First-principles data

At the PBEsol level, a free-standing 2D crystal of Zn2PBr (+1.5% uniaxial strain along the shortest lattice vector, other dimensions fixed) (remark: doubtful) shows an electron affinity χ of 4.09 eV.

According to PBE+D3(BJ), a free-standing 2D crystal of GeSSe (biaxially strained in plane by +1%) (remark: doubtful) has an electron affinity χ of 5.88 eV.

According to HSE06@PBE, a free-standing 2D crystal of HfSSe has an electron affinity χ of 4.61 eV.

According to HSE06@PBE, a free-standing 2D crystal of YInSe2Cl2 (remark: doubtful) has an electron affinity χ of 3.77 eV.

At the LDA level, a free-standing 2D crystal of AlSe (uniaxial ε = +0.75% along the shortest lattice translation) shows an electron affinity χ of 3.58 eV.

At the revTPSS level, a free-standing 2D crystal of Ga4Se3Te3 (remark: doubtful) shows an electron affinity χ of 4.39 eV.

At the LDA level, a sheet of InGaSSe (-1.5% biaxial strain in its plane) (remark: doubtful) shows an electron affinity χ of 4.34 eV.

At the PBE level, a free-standing 2D crystal of BiInSe2Te (biaxially strained in plane by +1%) (remark: doubtful) shows an electron affinity χ of 4.57 eV.